First-principles data

* Al(CH$_{3}$)$_{2}$ adsorbed on Al-terminated Al$_{3}$Ta(110) precovered with 17.2 F per nm², A = 1.4 nm²: optB88-vdW//rev-vdW-DF2 (remark: the same calculation in rev-vdW-DF2 missed its lab check on clean surfaces; the surface itself rearranges; the layer rearranges into a lower form than its reference; may include a further rebuilding of the surface; the layer is metastable) energy of formation from Al(s), CH$_{4}$(g) and H$_{2}$(g) -0.20 eV
* SiH3SiHSiH3 adsorbed on Si-terminated MnP-type RhSi(011) (axes b < a < c) precovered with 4.4 PF3 per nm², 1.58 nm² cell: r2SCAN+rVV10//rev-vdW-DF2 (remark: the same calculation in rev-vdW-DF2 missed its lab check on clean surfaces; an adsorbed state may be short-lived) E$_{form}$ using SiH$_{4}$ gas and H$_{2}$ gas as references 0.00 eV
* a-In-Zn-O (In:Zn = 5:1) containing an O_i defect, at a site where it rests at charge 0 as a peroxide ion, with O bonded to In at 2.31 Å, In at 2.36 Å, In at 2.42 Å, and O bonded to Zn at 2.06 Å, In at 2.20 Å, In at 2.39 Å, Fermi level at the conduction band minimum, against ½O2: HSE06 (relaxed in HSE06) (remark: a learned potential made the glass; not checked against measurements, and a related check on crystals missed; one site in one model) formation energy of the defect in the -2 charge state -0.25 eV
* CHOH adsorbed on the Ir (100) facet: rev-vdW-DF2 (remark: this method missed its lab check) ΔE$_{form}$ with CH$_{4}$, H$_{2}$O and H$_{2}$ gases as the energy reference 0.64 eV
* SiFI/HfSi(210) (Si termination, lattice parameters b < c < a): RPBE//rev-vdW-DF2 (remark: the same calculation in rev-vdW-DF2 missed its lab check) formation energy referenced to gas-phase HF, SiH$_{4}$, HI and H$_{2}$ -2.17 eV
* missing oxygen atom in amorphous In-Sn-Zn oxide with In, Sn and Zn in the atomic ratio 4:1:1, mean over 3 sites with 1 In + 1 Sn + 1 Zn around the O site, Fermi level at the conduction band minimum, against ½O2: HSE (remark: a learned potential made the glass; not checked against measurements) formation energy of the defect in the +2 charge state 2.53 eV
* near-interface V_O, a-Al$_{2}$O$_{3}$ on bixbyite In$_{2}$O$_{3}$(001), 3.0 Å into the amorphous Al2O3 from interface 1, at a site bonded to 3 Al, Fermi level at the VBM of bixbyite In2O3, against O2 molecules: HSE (remark: one site in one model; not checked against measurements) formation energy, charge state +1 3.46 eV, formation energy, charge state 0 6.26 eV
* a-In-Zn-O (In:Zn = 1:1) containing an O_i defect, at a site where it rests at charge 0 as a peroxide ion, with O bonded to Zn at 1.99 Å, In at 2.13 Å, Zn at 2.46 Å, and O bonded to Zn at 1.94 Å, In at 2.42 Å, Fermi level at the conduction band minimum, against ½O2: DD-PBE0 (remark: a learned potential made the glass; not checked against measurements, and a related check on crystals missed; one site in one model) formation energy of the defect in the 0 charge state 0.92 eV